First-principles data

AgHf₃ (space group #223); r2SCAN meta-GGA; formation energy 0.07 eV per atom
stannite SnFeCu₂S₄; DFT (PBEsol) (remark: not the ground state; doubtful: the moment doesn't fit the electron count, so bands are partly filled on this k-mesh); density of states within about 0.4 eV of the Fermi level 0.400 states/eV per atom; spin polarisation near the Fermi level -40.61 %; largest spin moment on one atom 2.907 μB